Simulation summary

| formula | system | method | remark | mean bond length of O bound to 2 cations (at the surface) [Å] | mean Bader charge of O bound to 2 cations (at the surface) [e] | mean bond length of O bound to 3 cations (at the surface) [Å] | mean Bader charge of O bound to 3 cations (at the surface) [e] |
|---|---|---|---|---|---|---|---|
| free-standing (101) slab of nonpolar orthorhombic (Pbcn) HfO2 with 5 cation layers | indices based on a 4.9 × 5.7 × 5.2 Å unit cell, bare surfaces | r²SCAN+rVV10 | not checked against measurements | 2.00 | -1.26 | 2.14 | -1.34 |